Computed values

Task: estimate the r2SCAN result for HgCd2 (I4/mmm).
Answer: enthalpy of formation 0.0 eV atom⁻¹

Task: estimate the r2SCAN+rVV10 result for Zn4SeS3 (P-43m).
Answer: enthalpy of formation -0.9 eV atom⁻¹